Simulation summary

r2SCAN+rVV10 shifted to the HSE06 gap run on RbAg2TaS4 [Ama2, No. 40] finished: photon energy hν at the 1 per micron onset of direct absorption = 3.24 eV, calculated E_onset − Eg = 0.20 eV, photon energy hν at the 10 per micron onset of direct absorption = 3.48 eV, direct-transition absorption coefficient α(589 nm) = 0.00 per μm, ideal solar cell efficiency for a 0.5 μm thick absorber with direct absorption only = 2.6 %
r2SCAN+rVV10 run on Ba2CdBiAs [Cmc21, No. 36] finished: electron occupation of the 6p subshell per bismuth atom = 4.8, band center ε_6p − E_VBM of occupied Bi states = -1.42 eV, electron occupation of the 4s subshell per arsenic atom = 1.8, band center ε_4s − E_VBM of occupied As states = -9.95 eV, electron occupation of the 4p subshell per arsenic atom = 4.8, band center ε_4p − E_VBM of occupied As states = -1.76 eV